Calculated properties

## defect chalcopyrite CdGa2Te4
r²SCAN results
lattice thermal conductivity along the a axis at 300 K from the Boltzmann transport equation with r2SCAN: 3.39 W/mK
BTE-calculated b-direction phonon thermal conductivity κ_ph at 300 K in r2SCAN: 3.39 W/mK
c-axis lattice thermal conductivity at 300 K from the Boltzmann transport equation with r2SCAN: 4.03 W/mK
phonon mean free path at which the normalized cumulative κ_L reaches 0.5 (BTE with r2SCAN, T = 300 K): 92.1 nm
isotropic average of the lattice thermal conductivity tensor at 300 K without isotopic disorder (phonon Boltzmann equation, r2SCAN meta-GGA): 3.66 W/mK
r2SCAN BTE 4ph share of heat-carrying phonon scattering at T = 300 K: 9.6 %

## Sc6Ru5Ag [P-3m1]
phonons alone in r2SCAN, at 300 K results
mean free path of conduction electrons at 300 K with the r2SCAN meta-GGA: 14.2 nm

## YPd12Bi3 [P4/mmm]
r²SCAN results
computed band gap: 0.00 eV

## NiO [Fm-3m]
r2SCAN+U results
remark: without scattering by spins
κ_L along a at 300 K (BTE, r2SCAN+U): 41.95 W/mK
b-axis κ_L at 300 K from the phonon BTE with r2SCAN+U: 41.95 W/mK
c-axis lattice thermal conductivity at 300 K from the Boltzmann transport equation with r2SCAN+U: 41.95 W/mK
lattice thermal conductivity along the most conductive direction at 300 K (BTE, r2SCAN+U): 41.95 W/mK
orientation-averaged κ_ph at 300 K with all elements monoisotopic (Boltzmann transport, r2SCAN with a Hubbard U correction): 43.63 W/mK
observed: thermal conductivity 20 W/(m K) (ceramic, 300 K, 11.5% porosity), thermal conductivity 0.37 W/(cm K), or 37 W/(m K) (single crystal, 310 K)

## Mg2CdO3 [P-3m1], gap: HSE06, wavelength: 589, thickness: 500
r²SCAN results
computed Kane energy at the minimum direct band gap: 0.00 eV

## Y2Ir2Zn [Immm]
r²SCAN results
computed band gap: 0.00 eV

## Pd5SbP [P4/mmm]
r2SCAN, from the optical spectrum results
Drude plasma energy ħω_p: 4.72 eV

## Y2Ge5 (001) surface [Pmmn]
r²SCAN results
E_surf: 1.00 J/m^2

## TmHgO [P4/nmm]
r²SCAN results
modulus of rigidity (G): 31 GPa
elastic modulus (E): 82 GPa

## NaPd3Si2 [Imm2]
r²SCAN results
lowest principal value of ρ_e-ph at 300 K from the r2SCAN functional: 26.84 μΩ-cm

## TbAgSb2 [P4/nmm]
r²SCAN results
calculated density: 8.62 g/cm³
energy relative to competing phases: -21 meV atom⁻¹
N(E_F): 0.27 per eV per atom

## Zr2Ni6Cu (001) surface [C2/m], no spin
r²SCAN results
vacuum work function: 4.84 eV

## 3R-TaS2
r²SCAN results
width of the transparency window above the lowest plasmon: 0.75 eV
spectral bandwidth of optical hyperbolicity: 0.68 eV
CIELAB chroma C*_ab: 8
lightness L*: 55
colour coordinate a*: 3
b* value: -7

## Pt3Te8 [R-3]
anisotropic Eliashberg theory in PBEsol, with spin-orbit coupling results
superconducting transition temperature from anisotropic Eliashberg theory including spin-orbit coupling: 2.7 K

## Ag2GaAlTe4 [I-4]
a model fitted to full electron-phonon transport (PBEsol, on bands fitted to HSE06's, with spin-orbit coupling) results
n-type PF_max (averaged over directions, model fitted to full electron-phonon matrix elements): 13 μW/(cm K²)

## Cu3AlSe4 [I-42m]
HSE06 results
computed band gap: 0.00 eV